DFT results

| Compound | System | Theory | Remark | In 1s BE shift (initial state only) vs. mean In BE of the defect-free film [eV] | Initial-state indium 1s core-electron binding energy minus that of the same atom without the defect [eV] |
|---|---|---|---|---|---|
| In-Ga-Zn oxide (amorphous, 5:1:3 metal atomic ratio) | In atom (bonded to 6 O; 3.21 Å from the defect) at an O vacancy holding one H (charge -1; as H on metal; the missing O was bonded to 3 In and 1 Zn; nearest metals In at 1.6 Å, In at 2.0 Å, Zn at 2.1 Å, In at 2.7 Å and In at 3.4 Å) | r²SCAN | not checked against measurements; a learned potential made the glass; it may ionize in a larger cell; metals trap two of the electrons, and in HSE06 such forms are almost never as stable as charge +1; without the cell's charged background, about 0.2 eV higher per unit of positive charge; with the core hole its sign may differ | 0.00 | 0.04 |
| amorphous In-Ga oxide (In:Ga = 3:1) | In atom (bonded to 6 O; to 5 O without the defect; 2.40 Å from the defect) at interstitial H (charge -1; as a hydroxyl; nearest metals Ga at 2.4 Å, In at 2.4 Å, In at 2.5 Å, In at 2.7 Å and In at 3.5 Å) | r²SCAN | not checked against measurements; a learned potential made the glass; metals trap two of the electrons, and in HSE06 such forms are almost never as stable as charge +1; includes a lasting rearrangement of the glass; without the cell's charged background, about 0.2 eV higher per unit of positive charge; with the core hole its sign may differ | -0.16 | -0.44 |
| amorphous In-Ga-O with In:Ga = 1:5 | In atom (bonded to 6 O; 3.99 Å from the defect) at an O vacancy (charge +2; the missing O was bonded to 3 Ga; nearest metals Ga at 1.7 Å, Ga at 2.1 Å, Ga at 2.2 Å, Ga at 2.5 Å and Ga at 3.3 Å) | r²SCAN | not checked against measurements; a learned potential made the glass; without the cell's charged background, about 0.2 eV higher per unit of positive charge; with the core hole its sign may differ | -0.58 | 0.00 |
| amorphous In-Zn oxide (In:Zn = 2:1) | In atom (with a share of the trapped electrons; neighbours O at 2.10, 2.10 and 2.14 Å; nearest metal In at 2.84 Å; 1.42 Å from the defect) at an O vacancy (charge 0; the missing O was bonded to 4 In; nearest metals In at 1.4 Å, In at 2.0 Å, In at 2.4 Å, In at 2.8 Å and Zn at 3.7 Å) | r²SCAN | not checked against measurements; a learned potential made the glass; with the core hole its sign may differ | 0.54 | 0.42 |
| amorphous In-Zn-O with In:Zn = 5:1 | In atom (neighbours O at 2.11, 2.19, 2.24, 2.39 and 2.45 Å; H at 1.77 Å; nearest metal In at 3.30 Å; 1.77 Å from the defect) at an O vacancy holding two H (charge 0; as two H on metals; the missing O was bonded to 2 In and 1 Zn; nearest metals Zn at 1.9 Å, In at 2.2 Å, In at 2.4 Å, Zn at 3.2 Å and In at 3.4 Å) | r²SCAN | not checked against measurements; a learned potential made the glass; the structure isn't a minimum in HSE06; with the core hole its sign may differ | 0.19 | -0.20 |
| In-Ga-Zn oxide (amorphous, 4:1:1 metal atomic ratio) | In atom (bonded to 5 O; 3.34 Å from the defect) at interstitial H (charge -1; as a hydroxyl; nearest metals In at 2.5 Å, In at 2.7 Å, In at 2.8 Å, In at 3.2 Å and In at 3.3 Å) | r²SCAN | not checked against measurements; a learned potential made the glass; metals trap two of the electrons, and in HSE06 such forms are almost never as stable as charge +1; includes a lasting rearrangement of the glass; without the cell's charged background, about 0.2 eV higher per unit of positive charge; with the core hole its sign may differ | 0.36 | 0.58 |
| amorphous In-Ga-Zn oxide (In:Ga:Zn = 3:1:2) | In atom (bonded to 6 O; 3.99 Å from the defect) at interstitial H (charge -1; as H on metal; nearest metals Zn at 1.6 Å, Zn at 1.8 Å, Zn at 3.0 Å, Zn at 3.6 Å and Ga at 3.7 Å) | r²SCAN | not checked against measurements; a learned potential made the glass; usually not the lowest form at this charge; includes a lasting rearrangement of the glass; without the cell's charged background, about 0.2 eV higher per unit of positive charge; with the core hole its sign may differ | -0.14 | -0.03 |
| amorphous In-Ga-O with In:Ga = 2:1 | In atom (bonded to 6 O; 3.52 Å from the defect) at an O vacancy holding two H (charge 0; as two H on metals; the missing O was bonded to 2 In and 2 Ga; nearest metals Ga at 2.0 Å, Ga at 2.0 Å, In at 2.6 Å, In at 2.6 Å and Ga at 3.5 Å) | r²SCAN | not checked against measurements; a learned potential made the glass; with the core hole its sign may differ | -0.10 | -0.14 |